BaYPdS3 in Cmcm
functional: HSE06
calculated E_g: 0.00 eV

La2AgInSe5 in Pnma, #62
functional: r²SCAN+rVV10 shifted to the HSE06 gap
refractive index along the a axis at 589 nm: 3.51
index of refraction for b-polarized light (589 nm): 3.36
refractive index at 589 nm for light polarized along c: 3.33

MoZn6 in Fm-3m, #225
functional: r²SCAN
bulk modulus B: 109 GPa

PtZn2Ga in C2/m, #12
functional: r²SCAN
real dielectric function ε_1(633 nm): 2.6
imaginary part of the dielectric function at 633 nm: 19

KAgAu2F8 in I-4, #82
functional: HSE06
calculated E_g: 3.05 eV

La5AuS4 in C2/m, #12
functional: r²SCAN+rVV10
number of electrons in occupied 3p states per S atom: 4.5
occupied S 3p band centre relative to E_F: -4.48 eV

Rb2NaNiF6 in I4/mmm, #139
functional: HSE06
calculated E_g: 2.79 eV

RbAgInBr6 in C2, #5
functional: r²SCAN+rVV10
b-axis hole mass m_h,b: 9.4 m_e
effective mass of holes at 7° to the bc-plane normal: 21 m_e

Li4NiCo3(PO4)4 in Pm, #6
functional: r²SCAN+U
total magnetic moment per atom: 0.04 Bohr magnetons per atom

Sr2Eu2Bi2O in I4/mmm, #139
functional: r²SCAN+rVV10
net magnetization: 0.78 T
spin polarization of the density of states at the Fermi level: 99 %

As2SeS2 in P21/c, #14
functional: r²SCAN+rVV10
in-plane m_e*: 1.1 m_e
DOS effective mass m_d* of the conduction band: 0.72 m_e
conduction-band effective DOS at room temperature: 1.5e+19 cm⁻³
gap to the next-higher conduction band: 0.44 eV
effective mass (holes): 0.81 m_e
hole mass m_h along the layers: 0.67 m_e

Ni2Se2BrCl in Pmm2, #25
functional: r²SCAN+rVV10
product of resistivity and electron mean free path along the least favourable axis: 62.6 ×10⁻¹⁶ Ω m²

Sc4Au5Zn in P4/mmm
functional: r²SCAN
density of states at the Fermi energy including spin-orbit interaction: 0.48 per eV per atom

Mn2FeNi in P4mm, #99
functional: r²SCAN
E_form: -0.09 eV per atom

IrIn4S2 in C2/m, #12
functional: r²SCAN+rVV10
elastic constant C46: -0.8 GPa

Sr2Rh4CuSn3 in P-4m2, #115
functional: r²SCAN
Sr 4d PDOS at E_F (states/eV/Sr atom): 0.33
Rh 4d PDOS at E_F (states/eV/Rh atom): 0.41
Cu 3d PDOS at E_F (states/eV/Cu atom): 0.19
Sn 5s PDOS at E_F (states/eV/Sn atom): 0.048
Sn 5p PDOS at E_F (states/eV/Sn atom): 0.37

Y2FeCuC in P4/mmm, #123
functional: r²SCAN
mean atoms-in-molecules (AIM) charge on Y: 1.66 e
mean atoms-in-molecules (AIM) charge on Fe: -0.10 e
mean atoms-in-molecules (AIM) charge on Cu: -1.37 e
mean atoms-in-molecules (AIM) charge on C: -1.86 e

K8Bi2Se in Immm, #71
functional: r²SCAN + SOC
SOC-induced valence-band spin splitting: 0.00 meV
linear spin-splitting coefficient for holes: 0.00 eV Å
CB spin splitting: 0.00 meV
conduction-band spin-splitting constant α: 0.00 eV Å

Cs3RbMo2S8 in P-3m1, #164
functional: r²SCAN+rVV10
atomic volume: 34.2 Å³/atom

Y3Mn2Fe7 in R-3m, #166
functional: r²SCAN
Y 4d PDOS at E_F (states/eV/Y atom): 0.28
Mn 3d PDOS at E_F (states/eV/Mn atom): 0.22
Fe 3d PDOS at E_F (states/eV/Fe atom): 0.33

Ni5CuGa3 in P63/mcm
functional: r²SCAN
absorption cross section per particle volume (C_abs/V) for a small sphere immersed in water, 400 to 700 nm: 24 μm²/μm³
absorption cross section per particle volume (C_abs/V) for a small sphere immersed in water, 700 to 1350 nm: 5.7 μm²/μm³

Sr3Au4Sn4 in Immm, #71
functional: r²SCAN
free-carrier plasma frequency: 4.18 eV
square root of the mean-square Fermi velocity: 6.82 ×10⁵ m/s
ρ_0 × λ: 20.1 ×10⁻¹⁶ Ω m²
minimum plasma frequency: 2.48 eV
maximum Drude plasma frequency: 4.87 eV
ρλ product along the best axis: 15.0 ×10⁻¹⁶ Ω m²

Y4Sc3 in C2/m, #12
functional: r²SCAN
average Bader volume per Y atom: 28.1 Å^3
average Bader volume per Sc atom: 31.7 Å^3

CaSc2S4 in Fd-3m, #227
functional: r²SCAN
electric field gradient (EFG) V_zz at calcium nuclei: 0.00 ×10²¹ V/m²
electric field gradient (EFG) V_zz at scandium nuclei: -1.26 ×10²¹ V/m²
EFG asymmetry parameter η at the Sc site: 0.00
magnitude of the Sc quadrupole coupling constant: 6.73 MHz
maximum scandium nuclear quadrupole resonance (NQR) frequency: 1.44 MHz
electric field gradient (EFG) V_zz at sulfur nuclei: -1.85 ×10²¹ V/m²

Au7Sn3 in C2/m
functional: r²SCAN
reflectance (λ = 450 nm): 70 %
reflectance (λ = 550 nm): 74 %
reflectance (λ = 633 nm): 75 %
reflectance (λ = 650 nm): 75 %

CeVSbO6 in P-31c, #163
functional: r²SCAN+U
band gap pressure coefficient: 12.9 meV/GPa
calculated dE_g/d ln V: -2.11 eV
calculated dE_g^dir/d ln V: -1.56 eV
fractional change in magnetic moment per fractional change in volume: 0.50
bulk modulus (K): 164 GPa

Ca3YRh8 in R3m
functional: r²SCAN
number of electrons in occupied 4d states per Y atom: 2.0
occupied Y 4d band centre relative to E_F: -2.29 eV
number of electrons in occupied 4d states per Rh atom: 8.4
occupied Rh 4d band centre relative to E_F: -2.24 eV

CsGdCdTe3 in Cmcm
functional: r²SCAN+rVV10
ratio of bulk modulus to shear modulus: 1.53
longitudinal acoustic velocity: 2.62 km s⁻¹
transverse sound velocity: 1.55 km s⁻¹
mean sound velocity v_m: 1.72 km s⁻¹
Debye temperature (Θ_D): 153 K
κ_min: 0.29 W/(m·K)

SrRhAgAs in P4/nmm, #129
functional: r²SCAN
number of electrons in occupied 4d states per Rh atom: 8.2
occupied Rh 4d band centre relative to E_F: -3.28 eV
number of electrons in occupied 4d states per Ag atom: 9.9
occupied Ag 4d band centre relative to E_F: -4.76 eV
number of electrons in occupied 4s states per As atom: 1.7
occupied As 4s band centre relative to E_F: -11.98 eV

CaLa2Ni3Pt6 in R-3m, #166
functional: r²SCAN
total spin moment (SOC included): 1.67 μB per formula unit

Li4Sr3As4 in Immm
functional: r²SCAN
atomic volume: 21.6 Å³/atom

MgP4O6Cl10 in P-1
functional: r²SCAN + SOC
SOC-corrected r2SCAN band gap: 4.35 eV